First-principles data

With r²SCAN, we obtain for Cᵢ migration in cubic PtAl₂ (platinum dialuminide) (Fm3̄m) (remark: not checked against measurements; a lower, broken-up form of the interstitial isn't counted) a migration barrier for diffusion in three dimensions (without zero-point energy) of 1.05 eV and a migration barrier for diffusion in three dimensions (with zero-point energy) of 1.01 eV.
Calculations on Hᵢ migration in hexagonal Ti (titanium) (P6₃/mmc) with PBEsol on rescaled r²SCAN geometries (remark: the same calculation in r2SCAN missed its lab check on activation energies) yield a migration barrier for diffusion in three dimensions (without zero-point energy) of 0.55 eV and a migration barrier for diffusion in three dimensions (with zero-point energy from r2SCAN) of 0.57 eV.
Calculations on B migration by the interstitial mechanism in RuAl (Pm-3m) with r²SCAN (remark: not checked against measurements) yield a migration barrier for diffusion in three dimensions (without zero-point energy) of 1.40 eV and a migration barrier for diffusion in three dimensions (with zero-point energy) of 1.36 eV.
With RPBE on rescaled r²SCAN geometries, we obtain for Bᵢ migration in cubic OsAl (Pm3̄m) (remark: not checked against measurements) a migration barrier for diffusion in three dimensions (without zero-point energy) of 1.68 eV and a migration barrier for diffusion in three dimensions (with zero-point energy from r2SCAN) of 1.64 eV.
With RPBE on rescaled r²SCAN geometries, we obtain for Bᵢ migration in cubic W (tungsten) (Im3̄m) (remark: the same calculation in r2SCAN missed its lab check on diffusivities) a migration barrier for diffusion in three dimensions (without zero-point energy) of 1.59 eV and a migration barrier for diffusion in three dimensions (with zero-point energy from r2SCAN) of 1.55 eV.
With r²SCAN, we obtain for B migration by the interstitial mechanism in NiSi (Pnma) (remark: not checked against measurements; a lower path may have been missed) a migration barrier for diffusion in three dimensions (without zero-point energy) of 1.49 eV and a migration barrier for diffusion in three dimensions (with zero-point energy) of 1.50 eV.
With r²SCAN+rVV10 on rescaled r²SCAN geometries, we obtain for Arᵢ migration in cubic Al₃Sc (scandium trialuminide) (Pm3̄m) (at rest Ar takes a site of Al and pushes that atom out) (remark: not checked against measurements; the small cell strains the interstitial, raising its energy) a migration barrier for diffusion in three dimensions (without zero-point energy) of 1.91 eV and a migration barrier for diffusion in three dimensions (with zero-point energy from r2SCAN) of 1.92 eV.
With PBEsol on rescaled r²SCAN geometries, we obtain for Cᵢ migration in tetragonal Ti₂N (dititanium nitride) (P4₂/mnm) (at rest C takes a site of N and pushes that atom out) (remark: not checked against measurements; the lowest interstitial has a host atom off its site, which may take a high barrier to reach; in the undisturbed crystal it would dissolve less, bind to vacancies much more strongly and perhaps move faster; reaching this path from the most stable site may cost more) a migration barrier for diffusion in three dimensions (without zero-point energy) of 2.96 eV and a migration barrier for diffusion in three dimensions (with zero-point energy from r2SCAN) of 2.93 eV.
With RPBE on rescaled r²SCAN geometries, we obtain for Nᵢ migration in cubic Al (aluminum) (Fm3̄m) (remark: the same calculation in r2SCAN missed its lab check on diffusivities) a migration barrier for diffusion in three dimensions (without zero-point energy) of 0.94 eV and a migration barrier for diffusion in three dimensions (with zero-point energy from r2SCAN) of 0.90 eV.
With RPBE on rescaled r²SCAN geometries, we obtain for Bᵢ migration in cubic Pt (platinum) (Fm3̄m) (remark: the same calculation in r2SCAN missed its lab check on diffusivities; run without spin, though r2SCAN would give the crystal moments) a migration barrier for diffusion in three dimensions (without zero-point energy) of 1.16 eV and a migration barrier for diffusion in three dimensions (with zero-point energy from r2SCAN) of 1.15 eV.
With PBEsol on rescaled r²SCAN geometries, we obtain for S migration by the interstitial mechanism in TiAl (P4/mmm) (remark: not checked against measurements; run without spin, though r2SCAN would give the crystal moments) a migration barrier for diffusion in three dimensions (without zero-point energy) of 1.96 eV and a migration barrier for diffusion in three dimensions (with zero-point energy from r2SCAN) of 1.93 eV.
Calculations on Fᵢ migration in hexagonal Ru (ruthenium) (P6₃/mmc) with PBEsol on rescaled r²SCAN geometries (remark: not checked against measurements; reaching this path from the most stable site may cost more) yield a migration barrier for diffusion in three dimensions (without zero-point energy) of 0.89 eV and a migration barrier for diffusion in three dimensions (with zero-point energy from r2SCAN) of 0.87 eV.
Calculations on O migration by the interstitial mechanism in TiN (Fm-3m) with PBEsol on rescaled r²SCAN geometries (remark: not checked against measurements) yield a migration barrier for diffusion in three dimensions (without zero-point energy) of 1.15 eV and a migration barrier for diffusion in three dimensions (with zero-point energy from r2SCAN) of 1.10 eV.
Calculations on Oᵢ migration in cubic ScAl (Pm3̄m) with r²SCAN+rVV10 on rescaled r²SCAN geometries (remark: not checked against measurements) yield a migration barrier for diffusion in three dimensions (without zero-point energy) of 2.35 eV and a migration barrier for diffusion in three dimensions (with zero-point energy from r2SCAN) of 2.34 eV.
With r²SCAN, we obtain for Hᵢ migration in cubic HfN (hafnium nitride) (Fm3̄m) (remark: not checked against measurements) a migration barrier for diffusion in three dimensions (without zero-point energy) of 1.45 eV and a migration barrier for diffusion in three dimensions (with zero-point energy) of 1.42 eV.
Calculations on H migration by the interstitial mechanism in TiSi2 (Cmcm) with RPBE on rescaled r²SCAN geometries (remark: not checked against measurements) yield a migration barrier for diffusion in three dimensions (without zero-point energy) of 0.74 eV and a migration barrier for diffusion in three dimensions (with zero-point energy from r2SCAN) of 0.71 eV.
Calculations on Hᵢ migration in cubic Au (gold) (Fm3̄m) with RPBE on rescaled r²SCAN geometries (remark: the same calculation in r2SCAN missed its lab check on activation energies) yield a migration barrier for diffusion in three dimensions (without zero-point energy) of 0.15 eV and a migration barrier for diffusion in three dimensions (with zero-point energy from r2SCAN) of 0.12 eV.
With PBEsol on rescaled r²SCAN geometries, we obtain for Oᵢ migration in cubic Ni₃Si (trinickel silicide) (Pm3̄m) (remark: not checked against measurements) a migration barrier for diffusion in three dimensions (without zero-point energy) of 0.69 eV and a migration barrier for diffusion in three dimensions (with zero-point energy from r2SCAN) of 0.62 eV.
Calculations on P migration by the interstitial mechanism in NiAl (Pm-3m) with r²SCAN+rVV10 on rescaled r²SCAN geometries (remark: not checked against measurements) yield a migration barrier for diffusion in three dimensions (without zero-point energy) of 0.17 eV and a migration barrier for diffusion in three dimensions (with zero-point energy from r2SCAN) of 0.15 eV.
Calculations on Bᵢ migration in tetragonal WSi₂ (tungsten disilicide) (I4/mmm) with PBEsol on rescaled r²SCAN geometries (remark: not checked against measurements) yield a migration barrier for diffusion in three dimensions (without zero-point energy) of 2.25 eV and a migration barrier for diffusion in three dimensions (with zero-point energy from r2SCAN) of 2.22 eV.
With RPBE on rescaled r²SCAN geometries, we obtain for Hᵢ migration in cubic Ir (iridium) (Fm3̄m) (remark: the same calculation in r2SCAN missed its lab check on activation energies) a migration barrier for diffusion in three dimensions (without zero-point energy) of 0.33 eV and a migration barrier for diffusion in three dimensions (with zero-point energy from r2SCAN) of 0.45 eV.
Calculations on Fᵢ migration in cubic CoSi (cobalt monosilicide) (P2₁3) with r²SCAN+rVV10 on rescaled r²SCAN geometries (remark: not checked against measurements) yield a migration barrier for diffusion in three dimensions (without zero-point energy) of 0.64 eV and a migration barrier for diffusion in three dimensions (with zero-point energy from r2SCAN) of 0.61 eV.
Calculations on C migration by the interstitial mechanism in AuAl2 (Fm-3m) with r²SCAN (remark: not checked against measurements) yield a migration barrier for diffusion in three dimensions (without zero-point energy) of 0.96 eV and a migration barrier for diffusion in three dimensions (with zero-point energy) of 0.93 eV.
Calculations on Hᵢ migration in tetragonal CuAl₂ (copper dialuminide) (I4/mcm) with RPBE on rescaled r²SCAN geometries (remark: not checked against measurements; in at least one functional the barrier is too small to resolve) yield a migration barrier for diffusion in three dimensions (without zero-point energy) of 0.53 eV and a migration barrier for diffusion in three dimensions (with zero-point energy from r2SCAN) of 0.46 eV.
With PBEsol on rescaled r²SCAN geometries, we obtain for Nᵢ migration in cubic Pd (palladium) (Fm3̄m) (remark: the same calculation in r2SCAN missed its lab check on diffusivities; run without spin, though r2SCAN would give the crystal moments) a migration barrier for diffusion in three dimensions (without zero-point energy) of 1.09 eV and a migration barrier for diffusion in three dimensions (with zero-point energy from r2SCAN) of 1.09 eV.
Calculations on P migration by the interstitial mechanism in Cu (Fm-3m) with r²SCAN (remark: not checked against measurements) yield a migration barrier for diffusion in three dimensions (without zero-point energy) of 0.63 eV and a migration barrier for diffusion in three dimensions (with zero-point energy) of 0.61 eV.
Calculations on He migration by the interstitial mechanism in Mo (Im-3m) with r²SCAN+rVV10 on rescaled r²SCAN geometries (remark: not checked against measurements) yield a migration barrier for diffusion in three dimensions (without zero-point energy) of 0.08 eV and a migration barrier for diffusion in three dimensions (with zero-point energy from r2SCAN) of 0.07 eV.
Calculations on O migration by the interstitial mechanism in CoAl (Pm-3m) with r²SCAN (remark: not checked against measurements; run without spin, though r2SCAN would give the crystal moments; the barrier differs much at the rougher settings that chose the path) yield a migration barrier for diffusion in three dimensions (without zero-point energy) of 0.45 eV and a migration barrier for diffusion in three dimensions (with zero-point energy) of 0.44 eV.